Simulation summary

- C₃SiZr₄ (P6₃/mmc): DFT-r2SCAN bulk modulus 186 GPa
- samarium tritelluride (Cmcm): r²SCAN+D4 density 7.16 g/cm³, energy above competing phases -20 meV/atom, states at Fermi level 0.20 per eV per atom
- SrGe3S4 (Pm): DD-RSH-CAM with spin-orbit coupling theoretical band gap 1.2 eV
- elpasolite-type F₆H₈InN₂Na: r²SCAN+rVV10 net moment 0.0 μB/atom
- CTaV (P2/m), (100) face: DFT-r2SCAN work function 4.8 eV
- Ca₄O₃₂V₈WZr₃ (Cm): DFT-HSE06 theoretical band gap 1.3 eV
- cadmium hydroxide (P-3m1), scheme: MBD-FI, parts: layers: HSE06+MBD-FI (on r²SCAN+rVV10's structures) exfoliation energy in HSE06+MBD-FI 29.0 meV/Å²
- BiLaNiO (P4/nmm), (110) face, slab: large: RPBE adsorption energy of H by RPBE -0.56 eV
- Ga₂Mn₆N (Fm-3m): DFT-r2SCAN net moment 0.0 μB/atom
- CO₃Zr₈ (C2/m), (20-3) face: DFT-PBEsol surface energy 1.7 J/m2
- Nb₄Sb₄Ta (I4/m): DFT-r2SCAN bulk modulus 102 GPa
- AsBaFZn (P4/nmm): DFT-HSE06 complexity factor of the holes in HSE06 3.2, hole mass in HSE06, in the lightest direction 0.36 mₑ, least vertical distance from the holes' band to the next, near its edge, in HSE06 0.20 eV, assured complexity factor of the holes in HSE06 3.2, assured density-of-states mass of the holes in HSE06 1.19 mₑ